Simulation summary

r²SCAN predicts that LaPdO3 (Pnma) has a formation energy per atom of -2.15 eV per atom.